DFT results

At the LAK on r2SCAN geometries level, an O atom (bonded to 3 Ga; 2.79 Å from the defect) at interstitial H (charge -1; as a hydroxyl; nearest metals Ga at 2.4 Å, Ga at 2.6 Å, Ga at 2.8 Å, Ga at 2.8 Å and Ga at 2.9 Å) in non-crystalline Ga₂O₃ (remark: such values missed their lab check; a learned potential made the glass; metals trap two of the electrons) shows an electric quadrupole coupling constant C_Q of the O-17 nucleus of 5.87 MHz.
At the r2SCAN meta-GGA level, an O atom (bonded to 2 In and 2 Zn; 3.57 Å from the defect) at interstitial H (charge +1; as a hydroxyl; nearest metals Zn at 2.4 Å, In at 2.6 Å, In at 2.8 Å, In at 2.9 Å and In at 3.0 Å) in amorphous indium zinc oxide with an atomic In:Zn ratio of 2:1 (remark: such values missed their lab check; a learned potential made the glass; the structure isn't a minimum in HSE06) shows an electric quadrupole coupling constant C_Q of the O-17 nucleus of 1.79 MHz and an electric-field-gradient (EFG) asymmetry η of 0.10.